[r²SCAN molecular dynamics] pristine tungsten (110) surface, one impact of a neutral 5 eV H atom, incidence along the surface normal, impact parameter 0.87 Å with respect to first-layer W and 0.84 Å with respect to W at 2.1 Å depth, surface temperature 0 K, depth counted downward from the top host atom (remark: one trajectory, not a mean; leaves out the loss to the electrons, which may be larger): gain in potential energy (at 0.3 fs) = -0.57 eV, gain in potential energy (at 2.1 fs) = -1.74 eV, gain in potential energy (at 3.8 fs) = -2.33 eV, gain in potential energy (at 5.7 fs) = 1.12 eV, gain in potential energy (at 6 fs) = 1.35 eV, gain in potential energy (at 7.8 fs) = -2.07 eV
[harmonic transition-state theory on rev-vdW-DF2] the reaction Ta(NH2)Cp2* → TaCp2(NH)* + H* on N-terminated ε-TaN(10-11) (remark: this method missed its lab check on barriers): log10 of the forward rate constant in s⁻¹ (200 °C) = 2.9, log10 of the forward rate constant in s⁻¹ (300 °C) = 4.8, log10 of the forward rate constant in s⁻¹ (400 °C) = 6.2, log10 of the backward rate constant in s⁻¹ (300 °C, per site at unit coverages) = -8.0
[r²SCAN] CdS (space group F-43m, cubic), tensile axis ∥ [111], all other σ_ij = 0: transverse strain (perpendicular to the load and to [1-10], at 15% tensile strain) = -3.5 %, transverse strain (perpendicular to the load and to [1-10], at 16.7% tensile strain) = -3.5 %, transverse strain (perpendicular to the load and to [1-10], at 17.5% tensile strain) = -3.4 %, transverse strain (perpendicular to the load and to [1-10], at 18.1% tensile strain) = -3.3 %, transverse strain (perpendicular to the load and to [1-10], at 18.8% tensile strain) = -3.1 %, transverse strain (perpendicular to the load and to [1-10], at 20% tensile strain) = -2.6 %
[HSE06 on r²SCAN geometries] amorphous indium gallium zinc oxide with an atomic ratio of In:Ga:Zn = 2:1:3, In atom (bonded to 5 O; to 6 O without the defect; 2.44 Å from the defect) at an O vacancy (charge +2; the missing O was bonded to 3 In and 1 Zn; nearest metals In at 2.3 Å, In at 2.3 Å, In at 2.4 Å, Zn at 2.8 Å and Zn at 3.3 Å) (remark: such values missed their lab check, which had only other elements; a learned potential made the glass): quadrupole coupling C_Q of ¹¹⁵In = 228 MHz
[HSE06 on r²SCAN geometries] amorphous gallium zinc oxide with an atomic Ga:Zn ratio of 2:1, O atom (bonded to 1 Ga and 2 Zn; 3.88 Å from the defect) at an O vacancy holding one H (charge -1; as H on metal; the missing O was bonded to 2 Ga and 1 Zn; nearest metals Ga at 1.8 Å, Ga at 1.9 Å, Ga at 3.1 Å, Ga at 3.1 Å and Zn at 3.3 Å) (remark: such values missed their lab check; a learned potential made the glass; metals trap two of the electrons): quadrupole coupling C_Q of ¹⁷O = 4.45 MHz
[HSE] cubic Y2O3, Zr_Y defect, 6-fold O-coordinated Y site, mean distance 2.28 Å, total magnetic moment 1 μB for q = 0 and 0 μB for q = -1, metastable configuration for q = 0 (remark: such barriers missed their lab check, and real ones can be far lower): classical capture barrier from the configuration-coordinate curves (electron capture at charge 0) = 0.11 eV, Marcus capture barrier (electron capture at charge 0) = 0.10 eV
[RPBE//rev-vdW-DF2] H loss from Si3H8* to give SiH3SiHSiH3* and H* on the Si-terminated (10-12) facet of NbSi2 already carrying 16.3 F adatoms per nm², periodic surface cell of 1.53 square nanometres (remark: the surface itself rearranges; the layer rearranges into a lower form than its reference; it may split as it lands; the layer has a lower arrangement that the search missed; counts from the reactant's rearranged layer; may include a further rebuilding of the surface; the reactant is unbound in this method, so this means little): activation barrier from the adsorbed reactant = 1.36 eV
[harmonic transition-state theory on optB88-vdW//rev-vdW-DF2] reaction C6H6* → cyclo[CCHCHCHCHCH]* + H* on Si-terminated Mo3Si(110) precovered with 17.7 Si per nm², periodic surface cell of 1.35 square nanometres (remark: the same calculation in rev-vdW-DF2 missed its lab check on clean surfaces' barriers; the surface itself rearranges; the layer rearranges into a lower form than its reference; the search may have missed a lower arrangement of the layer): log10 of the backward rate constant in s⁻¹ (300 °C, per site at unit coverages) = 2.6